Calculated properties

crystal; system; method; remark; result
aqueous-phase rupture of the Al–N linkage in Al(OH)2(H2O)-NHAl(OH)2(H2O), a cluster mimicking AlN, by a pair of HF molecules; route starting with metal binding of the new group, in 1 M pre-associated etchant with 3 extra explicit solvent waters; r2SCAN-D4/SMD//B3LYP-D4; "this method missed its lab check; includes the metal's uptake of water; the metal may hold too few waters; forms with a further bridge, which can be much lower, were left out"; "Gibbs energy of the reactant complex relative to the separated reactants (25 °C) -29.6 kJ/mol; Gibbs energy of the first transition state relative to the separated reactants (Al-F forms and H transfer, 25 °C) -6.1 kJ/mol; Gibbs energy of the first intermediate relative to the separated reactants (with the bond whole and a new group other than water on the metal, 25 °C) -62.4 kJ/mol; Gibbs energy of the second transition state relative to the separated reactants (Al-F forms, 25 °C) -27.9 kJ/mol; Gibbs energy of the second intermediate relative to the separated reactants (with the bond whole and a new group other than water on the metal, 25 °C) -101.3 kJ/mol; Gibbs energy of the product complex relative to the separated reactants (25 °C) -130.8 kJ/mol"
the aqueous cleavage of the Si-O bond of Si(C2H5)(OH)2-OSiH3 (a cluster model of a low-k film or a silane's monolayer) by OH⁻; 3 further explicit waters, etchant at 1 mol/L, associative path; r2SCAN-D4/SMD//B3LYP-D4; this method missed its lab check; "Gibbs energy of the reactant complex relative to the separated reactants (25 °C) -18.8 kJ/mol; Gibbs energy of the first transition state relative to the separated reactants (Si-O forms, 25 °C) 48.7 kJ/mol; Gibbs energy of the intermediate relative to the separated reactants (adduct, 25 °C) 34.1 kJ/mol; Gibbs energy of the second transition state relative to the separated reactants (Si-O breaks, 25 °C) 39.8 kJ/mol; Gibbs energy of the product complex relative to the separated reactants (25 °C) -17.9 kJ/mol"
the aqueous cleavage of the Si-Cl bond of SiCl(OH)2-Cl by F⁻; 3 further explicit waters, etchant at 1 mol/L, associative path; LC-ωPBE-D3(BJ)/SMD//B3LYP-D4; this method missed its lab check; "Gibbs energy of the reactant complex relative to the separated reactants (25 °C) 6.1 kJ/mol; Gibbs energy of the first transition state relative to the separated reactants (Si-F forms, 25 °C) 38.6 kJ/mol; Gibbs energy of the intermediate relative to the separated reactants (adduct, 25 °C) -16.1 kJ/mol; Gibbs energy of the second transition state relative to the separated reactants (Si-Cl breaks, 25 °C) -10.2 kJ/mol; Gibbs energy of the product complex relative to the separated reactants (25 °C) -62.2 kJ/mol"
acid hydrolysis of the Si-O bond in Si(OH)F2-OH by aqueous H3O⁺; explicit solvation by 3 further H2O, 1 mol dm⁻³ etchant, by an associative mechanism; LC-ωPBE-D3(BJ)/SMD//B3LYP-D4; "this method missed its lab check; probably too high, as the hydronium must stay beside the bond"; "Gibbs energy of the reactant complex relative to the separated reactants (25 °C) 30.1 kJ/mol; Gibbs energy of the first transition state relative to the separated reactants (Si-O forms, 25 °C) 64.6 kJ/mol; Gibbs energy of the first intermediate relative to the separated reactants (adduct, 25 °C) 51.1 kJ/mol; Gibbs energy of the second intermediate relative to the separated reactants (adduct, 25 °C) 54.8 kJ/mol; Gibbs energy of the third intermediate relative to the separated reactants (adduct, 25 °C) 52.2 kJ/mol; Gibbs energy of the fourth transition state relative to the separated reactants (Si-O breaks, 25 °C) 65.2 kJ/mol"
wet-etch step in which aqueous HF2⁻ breaks the Ge-H bond of SiGe (modeled as the cluster Ge(SiH3)2F-H); reactants plus 3 explicit H2O, etchant conc. 1 M, direct non-adduct route; ωB97M-V/C-PCM//B3LYP-D4; this method missed its lab check; "Gibbs energy of the reactant complex relative to the separated reactants (25 °C) 14.1 kJ/mol; Gibbs energy of the transition state relative to the separated reactants (2 Ge-F bonds form, Ge-H breaks and H transfer, 25 °C) 123.1 kJ/mol; Gibbs energy of the product complex relative to the separated reactants (25 °C) -10.3 kJ/mol"
Si–N bond cleavage in the silicon nitride cluster model Si(OH)3-N(SiH3)2 by two HF molecules in aqueous solution; explicit solvation by 3 extra waters, 1 molar etchant in preassociated form, associative channel; LC-ωPBE-D3(BJ)/SMD//B3LYP-D4; this method missed its lab check; "Gibbs energy of the reactant complex relative to the separated reactants (25 °C) 31.4 kJ/mol; Gibbs energy of the first transition state relative to the separated reactants (Si-F forms, 25 °C) 65.1 kJ/mol; Gibbs energy of the first intermediate relative to the separated reactants (adduct, 25 °C) 42.5 kJ/mol; Gibbs energy of the second intermediate relative to the separated reactants (adduct, 25 °C) 28.8 kJ/mol; Gibbs energy of the third transition state relative to the separated reactants (H transfer, 25 °C) 55.3 kJ/mol; Gibbs energy of the third intermediate relative to the separated reactants (adduct, 25 °C) 42.7 kJ/mol"
aqueous oxidation of the Si-Si bond of Si(OH)-Si under the dimer of a nine-atom cage cut from Si(100) and capped with H (a cluster model of silicon) by H2O2; with 3 extra water molecules treated explicitly, 1 mol L⁻¹ etchant, oxidation via a multistep mechanism; ωB97M-V/C-PCM//B3LYP-D4; this method missed its lab check; "Gibbs energy of the reactant complex relative to the separated reactants (25 °C) 19.8 kJ/mol; Gibbs energy of the first transition state relative to the separated reactants (Si-O forms and H transfer, 25 °C) 77.5 kJ/mol; Gibbs energy of the intermediate relative to the separated reactants (adduct, 25 °C) 78.4 kJ/mol; Gibbs energy of the second transition state relative to the separated reactants (Si-O forms, Si-Si breaks, O-O breaks and 3 H transfers, 25 °C) 97.7 kJ/mol; Gibbs energy of the product complex relative to the separated reactants (25 °C) -494.3 kJ/mol"
the aqueous cleavage of the B-N bond of B(OH)2-NHBH2 (a cluster model of boron nitride) by acid hydrolysis with H3O⁺; 3 further explicit waters, etchant at 1 mol/L, associative path; ωB97M-V/C-PCM//B3LYP-D4; "this method missed its lab check; probably too high, as the hydronium must stay beside the bond"; "Gibbs energy of the reactant complex relative to the separated reactants (25 °C) 44.9 kJ/mol; Gibbs energy of the first transition state relative to the separated reactants (B-O forms, 25 °C) 69.7 kJ/mol; Gibbs energy of the first intermediate relative to the separated reactants (adduct, 25 °C) 72.9 kJ/mol; Gibbs energy of the second transition state relative to the separated reactants (H transfer, 25 °C) 110.8 kJ/mol; Gibbs energy of the second intermediate relative to the separated reactants (adduct, 25 °C) 79.4 kJ/mol; Gibbs energy of the product complex relative to the separated reactants (25 °C) 9.7 kJ/mol"
wet-etch step in which aqueous HF2⁻ breaks the Si-Ge bond of the SiGe cluster model SiH2(OH)-Ge(GeH3)3; explicit solvation by 3 further H2O, 1 mol dm⁻³ etchant, by an associative mechanism; ωB97M-V/SMD//B3LYP-D4; this method missed its lab check; "Gibbs energy of the reactant complex relative to the separated reactants (25 °C) 20.7 kJ/mol; Gibbs energy of the first transition state relative to the separated reactants (Si-F forms and 2 H transfers, 25 °C) 50.9 kJ/mol; Gibbs energy of the first intermediate relative to the separated reactants (adduct, 25 °C) 30.4 kJ/mol; Gibbs energy of the second intermediate relative to the separated reactants (with the bond broken and a new group on the center, 25 °C) 6.3 kJ/mol; Gibbs energy of the third transition state relative to the separated reactants (H transfer, 25 °C) 10.3 kJ/mol; Gibbs energy of the product complex relative to the separated reactants (25 °C) -84.3 kJ/mol"
H3PO4-mediated Al–O bond scission in [Al(OH)3–OSi(OH)3]⁻ (Al silicate cluster model) in water; with 3 extra explicit water molecules and 1 M etchant, route where the new group first attaches to the metal; PBE0-D3(BJ)/SMD//B3LYP-D4; "this method missed its lab check; includes the metal's uptake of water; the metal may hold too few waters; forms with a further bridge, which can be much lower, were left out"; "Gibbs energy of the reactant complex relative to the separated reactants (25 °C) -20.7 kJ/mol; Gibbs energy of the first transition state relative to the separated reactants (Al-O forms, 25 °C) 4.6 kJ/mol; Gibbs energy of the first intermediate relative to the separated reactants (with the bond whole and a new group other than water on the metal, 25 °C) -56.1 kJ/mol; Gibbs energy of the second transition state relative to the separated reactants (2 H transfers, 25 °C) -9.1 kJ/mol; Gibbs energy of the second intermediate relative to the separated reactants (with the bond whole and a new group other than water on the metal, 25 °C) -15.9 kJ/mol; Gibbs energy of the third transition state relative to the separated reactants (Al-O breaks, 25 °C) -7.8 kJ/mol"
aqueous cleavage of the Si-N bond of Si(NHSiH3)2(OH)-NHSiH3 (a cluster model of silicon nitride) by NH2OH (by its O); explicit solvation by 3 further H2O, 1 mol dm⁻³ etchant, by an associative mechanism; PBE0-D3(BJ)/SMD//B3LYP-D4; this method missed its lab check; "Gibbs energy of the reactant complex relative to the separated reactants (25 °C) 12.3 kJ/mol; Gibbs energy of the first transition state relative to the separated reactants (Si-O forms, 25 °C) 56.9 kJ/mol; Gibbs energy of the first intermediate relative to the separated reactants (adduct, 25 °C) 53.3 kJ/mol; Gibbs energy of the second transition state relative to the separated reactants (H transfer, 25 °C) 58.2 kJ/mol; Gibbs energy of the second intermediate relative to the separated reactants (adduct, 25 °C) 34.9 kJ/mol; Gibbs energy of the third intermediate relative to the separated reactants (adduct, 25 °C) 35.0 kJ/mol"
oxidation of the Si-Si bond in the silicon cluster model SiF3-Si(SiH3)3 by H2O2 in aqueous solution; with 3 extra water molecules treated explicitly, 1 mol L⁻¹ etchant, oxidation via a multistep mechanism; r2SCAN-D4/SMD//B3LYP-D4; this method missed its lab check; "Gibbs energy of the reactant complex relative to the separated reactants (25 °C) 27.8 kJ/mol; Gibbs energy of the first transition state relative to the separated reactants (Si-O forms and H transfer, 25 °C) 19.3 kJ/mol; Gibbs energy of the intermediate relative to the separated reactants (adduct, 25 °C) 15.0 kJ/mol; Gibbs energy of the second transition state relative to the separated reactants (Si-O forms, Si-Si breaks, O-O breaks and H transfer, 25 °C) 7.1 kJ/mol; Gibbs energy of the product complex relative to the separated reactants (25 °C) -491.7 kJ/mol"